Simulation summary

amorphous InGaZnO₄ cooled from the melt at 270 K/ps, H atom (of a hydroxyl; nearest O at 1.027 and 1.53 Å; its O has Zn at 2.09 Å (which has 4 O), In at 2.18 Å (5 O), In at 2.23 Å (5 O)) at interstitial H (charge +1; as a hydroxyl; nearest metals In at 2.4 Å, In at 2.6 Å, Zn at 2.8 Å, Zn at 2.8 Å and Ga at 2.8 Å) by DFT-r2SCAN (remark: such values missed their lab check, which had only other elements; a learned potential made the glass) → quadrupole coupling C_Q of ²H 0.142 MHz, field-gradient asymmetry η 0.09